First-principles data

crystal & symmetry & system & method & remark & result \\
\hline
CaPd3Au2 & P6/mmm & Cd at the Ca position, 1 in 6 & DFT (PBEsol) & doubtful & substitution energy 2.61 eV \\
Ra2GeO4 & I4/mmm & (001) surface, 20.0 Å film & HSE12s & doubtful: it includes the strain energy of another functional's geometry & E_surf 0.21 J/m^2 \\
Cu3Au-type TiPt3 & - & Sn at the Ti position, 25% Sn & DFT (PBEsol) & - & density of states N(E) averaged over approximately EF ± 0.4 eV 0.486 states/eV per atom \\
Y2ScZn & P4mm & - & DFT (PBEsol) & - & V/N 24.6 Å^3/atom \\